First-principles data

* (100) Na3GaI4 surface in I4/mmm, No. 139, 6.4 Å film: HSE12 electron affinity 1.89 eV
* YScN2 in R3m, neutral Sc vacancy (site 2 of 4), 48-atom cell: DFT (LDA) largest spin moment on one atom 0.157 μB
* Ba8SrPt4 in P-1, No. 2, neutral C interstitial, 26-atom cell: optPBE-vdW density of states within about 0.4 eV of the Fermi level 0.670 states/eV per atom
* purple plague (AuAl2) in Fm-3m, Cd substituting for Au, 1 in 8: DFT (r2SCAN) substitution energy 2.18 eV
* TaV2SnS8 in P2/m: DFT (LDA) density of states within about 0.4 eV of the Fermi level 0.594 states/eV per atom, spin polarisation near the Fermi level 47.66 %, largest spin moment on one atom 1.331 μB
* MnNi3Ga2 in P-3m1, (11-20) surface, 8.1 Å film: hybrid DFT (HSE06) (remark: doubtful: it includes the strain energy of another functional's geometry) surface energy 1.34 J/m2
* (100) Pb3Sn2SeTe4 surface in I4/mmm, No. 139, 8.9 Å film: HISS (remark: doubtful: it includes the strain energy of another functional's geometry) surface energy 0.20 J/m2
* HfLi4Hg in C2/m: MACE-MPA-0 (machine-learned potential) volume 18.9 Å³/atom